Calculated properties

NiIn3O6 (space group R-3, rhombohedral) | r2SCAN+U (remark: the magnetic order is undecided) | max. atomic moment: 1.52 μB | magnetic polarization J: 0.10 T | absolute DOS spin polarization at EF: 100 % | E(lowest non-FM order) − E(FM): 0.0 meV per magnetic atom
Cu3CdSbS5 (space group P21, monoclinic) | r2SCAN+rVV10 | calculated band gap Eg: 0.00 eV
Mn3Ru3Sn2 (space group P-6m2, hexagonal) | r2SCAN | calculated band gap Eg: 0.00 eV
TaMo2O6 (space group P42nm, tetragonal) | HSE06 | ΔEf: -2.23 eV/atom
α-quartz SiO2 (space group P3221) | PBEsol | magnetic moment: 0.00 μ_B/atom
Ti15Mn8Co8Ga (space group F-43m, cubic) | PBEsol, quasi-harmonic to first order | αL (directional mean, 300 K, PBEsol): 7.9 ppm/K | average αL (PBEsol, 300–1000 K): 8.6 ppm/K | thermodynamic Gruneisen parameter γth from PBEsol at room temperature: 1.58 | PBEsol temperature derivative of pressure at constant volume at room temperature: 4.74 MPa/K
Rb2TiNbSe4 (space group P3m1, trigonal) | r2SCAN+rVV10 | bulk modulus B: 58 GPa
HfSi3 (space group Cmcm, orthorhombic) | r2SCAN | crystal density: 6.29 g/cm3 | energy relative to competing phases: 205 meV atom⁻¹ | atomization energy per atom: 5.32 eV/atom | electronic DOS g(EF): 0.27 per eV per atom
Cr3Mn2 (space group I4/mmm, tetragonal), (2 1 5) face | r2SCAN+rVV10 | work function: 4.02 eV
Ni2IrO5 (space group P-1) | r2SCAN+U | max. atomic moment: 1.55 μB | magnetic polarization J: 0.32 T | absolute DOS spin polarization at EF: 14 % | E(lowest non-FM order) − E(FM): 9 meV per magnetic atom
Mn2CuAl3 (space group C2/m), (310) surface | r2SCAN | work function: 4.47 eV
Hf2NiGe (space group P21/m) | r2SCAN | magnetic moment: 0.00 μ_B/atom